DFT results

r2SCAN predicts that B11 AgTi (P4/nmm) (remark: doubtful) has a mean density of states in a window of roughly ±0.2 eV centred on EF of 0.497 states/eV per atom and an average Fermi velocity of 2.739 10⁵ m/s.
PBEsol gives the GaCuU (10-10) surface (P63/mmc) (4.0-Å-thick slab) a mean density of states in a window of roughly ±0.2 eV centred on EF of 1.859 states/eV per atom, a DOS spin polarization near EF of 36.82 % and a highest spin moment of any atom of 2.168 Bohr magnetons.